Calculated properties

amorphous In-Ga-Zn oxide (In:Ga:Zn = 4:1:1), O atom (bonded to 3 In; 2.78 Å from the defect) at interstitial H (charge -1; as a hydroxyl; nearest metals In at 2.6 Å, In at 2.6 Å, In at 2.7 Å, Ga at 3.1 Å and In at 3.1 Å) by r2SCAN (remark: not checked against measurements; a learned potential made the glass; metals trap two of the electrons, and in HSE06 such forms are almost never as stable as charge +1; includes a lasting rearrangement of the glass; without the cell's charged background, about 0.2 eV higher per unit of positive charge; with the core hole its sign may differ) => O 1s BE shift (initial state only) vs. mean O BE of the defect-free film -0.32 eV, initial-state chemical shift of the O 1s XPS binding energy from the same atom's defect-free value -0.06 eV
amorphous InZnO_x (In/Zn = 5/1), O atom (bonded to 4 In; 3.04 Å from the defect) at an O vacancy (charge 0; the missing O was bonded to 3 In; nearest metals In at 1.8 Å, In at 1.9 Å, In at 2.4 Å, Zn at 3.0 Å and In at 3.8 Å) by r2SCAN (remark: not checked against measurements; a learned potential made the glass; with the core hole its sign may differ) => O 1s BE shift (initial state only) vs. mean O BE of the defect-free film 0.41 eV, initial-state chemical shift of the O 1s XPS binding energy from the same atom's defect-free value 0.23 eV
In-Ga-Zn oxide (amorphous, 1:1:4 metal atomic ratio), O atom (bonded to 1 Ga and 3 Zn; 3.20 Å from the defect) at an O vacancy (charge +2; the missing O was bonded to 1 In, 1 Ga and 2 Zn; nearest metals Zn at 2.1 Å, Zn at 2.3 Å, Ga at 2.3 Å, In at 2.6 Å and Ga at 2.9 Å) by r2SCAN (remark: not checked against measurements; a learned potential made the glass; without the cell's charged background, about 0.2 eV higher per unit of positive charge; with the core hole its sign may differ) => O 1s BE shift (initial state only) vs. mean O BE of the defect-free film 0.47 eV, initial-state chemical shift of the O 1s XPS binding energy from the same atom's defect-free value -0.01 eV
amorphous In-Ga oxide (In:Ga = 1:5), O atom (bonded to 3 Ga; 2.52 Å from the defect) at an O vacancy holding one H (charge -1; as H on metal; the missing O was bonded to 1 In and 2 Ga; nearest metals Ga at 1.3 Å, Ga at 1.8 Å, In at 2.4 Å, Ga at 3.1 Å and Ga at 3.6 Å) by r2SCAN (remark: not checked against measurements; a learned potential made the glass; the structure isn't a minimum in HSE06; it may ionize in a larger cell; metals trap two of the electrons, and in HSE06 such forms are almost never as stable as charge +1; without the cell's charged background, about 0.2 eV higher per unit of positive charge; with the core hole its sign may differ) => O 1s BE shift (initial state only) vs. mean O BE of the defect-free film -0.89 eV, initial-state chemical shift of the O 1s XPS binding energy from the same atom's defect-free value -0.43 eV
amorphous In-Zn oxide (In:Zn = 1:5), O atom (bonded to 4 Zn; 3.25 Å from the defect) at an O vacancy (charge 0; the missing O was bonded to 4 Zn; nearest metals Zn at 1.7 Å, Zn at 1.7 Å, Zn at 1.8 Å, Zn at 2.4 Å and Zn at 3.2 Å) by r2SCAN (remark: not checked against measurements; a learned potential made the glass; with the core hole its sign may differ) => O 1s BE shift (initial state only) vs. mean O BE of the defect-free film 0.29 eV, initial-state chemical shift of the O 1s XPS binding energy from the same atom's defect-free value -0.02 eV
amorphous In2O3, O atom (bonded to 4 In; 3.51 Å from the defect) at interstitial H (charge -1; as a hydroxyl; nearest metals In at 2.3 Å, In at 2.6 Å, In at 2.7 Å, In at 2.9 Å and In at 3.0 Å) by r2SCAN (remark: not checked against measurements; a learned potential made the glass; metals trap two of the electrons, and in HSE06 such forms are almost never as stable as charge +1; includes a lasting rearrangement of the glass; without the cell's charged background, about 0.2 eV higher per unit of positive charge; with the core hole its sign may differ) => O 1s BE shift (initial state only) vs. mean O BE of the defect-free film 0.14 eV, initial-state chemical shift of the O 1s XPS binding energy from the same atom's defect-free value -0.13 eV
amorphous InZnO_x (In/Zn = 1/1), O atom (bonded to 1 In and 3 Zn; 2.89 Å from the defect) at an O vacancy with one H 2.3 Å away (charge -1; as H on metal; the missing O was bonded to 1 In and 3 Zn; the metals nearest to the vacant site are In at 1.9 Å, Zn at 2.0 Å, Zn at 2.2 Å, Zn at 2.2 Å and In at 3.0 Å) by r2SCAN (remark: not checked against measurements; a learned potential made the glass; it may ionize in a larger cell; metals trap two of the electrons, and in HSE06 such forms are almost never as stable as charge +1; without the cell's charged background, about 0.2 eV higher per unit of positive charge; with the core hole its sign may differ) => O 1s BE shift (initial state only) vs. mean O BE of the defect-free film -0.12 eV, initial-state chemical shift of the O 1s XPS binding energy from the same atom's defect-free value -0.20 eV
amorphous InZnO_x (In/Zn = 1/2), O atom (of a hydroxyl; neighbours Zn at 2.00 Å (which has 4 O), Zn at 2.03 Å (4 O), Zn at 2.13 Å (4 O); H at 0.970 Å; 0.97 Å from the defect) at interstitial H (charge -1; as a hydroxyl; nearest metals Zn at 2.3 Å, In at 2.4 Å, Zn at 2.5 Å, Zn at 2.6 Å and In at 3.1 Å) by r2SCAN (remark: not checked against measurements; a learned potential made the glass; it may ionize in a larger cell; metals trap two of the electrons, and in HSE06 such forms are almost never as stable as charge +1; includes a lasting rearrangement of the glass; without the cell's charged background, about 0.2 eV higher per unit of positive charge; with the core hole its sign may differ) => O 1s BE shift (initial state only) vs. mean O BE of the defect-free film 1.42 eV, initial-state chemical shift of the O 1s XPS binding energy from the same atom's defect-free value 1.00 eV
amorphous Ga-Zn oxide (Ga:Zn = 1:2), O atom (bonded to 2 Ga and 2 Zn; 3.40 Å from the defect) at an O vacancy holding two H (charge +2; as one H on metal and a hydroxyl; the missing O was bonded to 2 Ga and 1 Zn; nearest metals Ga at 1.9 Å, Ga at 1.9 Å, Ga at 2.9 Å, Zn at 3.0 Å and Zn at 3.3 Å) by r2SCAN (remark: not checked against measurements; a learned potential made the glass; without the cell's charged background, about 0.2 eV higher per unit of positive charge; with the core hole its sign may differ) => O 1s BE shift (initial state only) vs. mean O BE of the defect-free film 1.18 eV, initial-state chemical shift of the O 1s XPS binding energy from the same atom's defect-free value 0.36 eV
low-density a-InGaZnO4 (ρ = 5.24 g/cm³), O atom (bonded to 2 In and 1 Zn; 3.59 Å from the defect) at an O vacancy with one H 2.5 Å away (charge -1; as H on metal; the missing O was bonded to 2 In and 2 Zn; the metals nearest to the vacant site are In at 1.7 Å, Zn at 1.8 Å, In at 2.1 Å, Zn at 2.3 Å and Ga at 3.4 Å) by r2SCAN (remark: not checked against measurements; a learned potential made the glass; it may ionize in a larger cell; metals trap two of the electrons, and in HSE06 such forms are almost never as stable as charge +1; without the cell's charged background, about 0.2 eV higher per unit of positive charge; with the core hole its sign may differ) => O 1s BE shift (initial state only) vs. mean O BE of the defect-free film -1.09 eV, initial-state chemical shift of the O 1s XPS binding energy from the same atom's defect-free value -0.35 eV
Ga2O3 in the amorphous phase, O atom (bonded to 3 Ga; 1.53 Å from the defect) at interstitial H (charge -1; as a hydroxyl; nearest metals Ga at 2.4 Å, Ga at 2.4 Å, Ga at 2.6 Å, Ga at 2.6 Å and Ga at 2.6 Å) by r2SCAN (remark: not checked against measurements; a learned potential made the glass; metals trap two of the electrons; includes a lasting rearrangement of the glass; without the cell's charged background, about 0.2 eV higher per unit of positive charge; with the core hole its sign may differ) => O 1s BE shift (initial state only) vs. mean O BE of the defect-free film -0.24 eV, initial-state chemical shift of the O 1s XPS binding energy from the same atom's defect-free value 0.21 eV
In-Ga-Zn oxide (amorphous, 10:1:1 metal atomic ratio), O atom (bonded to 3 In; 2.96 Å from the defect) at an O vacancy holding one H (charge -1; as H on metal; the missing O was bonded to 4 In; nearest metals In at 2.0 Å, In at 2.0 Å, In at 2.5 Å, In at 2.5 Å and Zn at 3.4 Å) by r2SCAN (remark: not checked against measurements; a learned potential made the glass; it may ionize in a larger cell; metals trap two of the electrons, and in HSE06 such forms are almost never as stable as charge +1; without the cell's charged background, about 0.2 eV higher per unit of positive charge; with the core hole its sign may differ) => O 1s BE shift (initial state only) vs. mean O BE of the defect-free film -0.35 eV, initial-state chemical shift of the O 1s XPS binding energy from the same atom's defect-free value -0.37 eV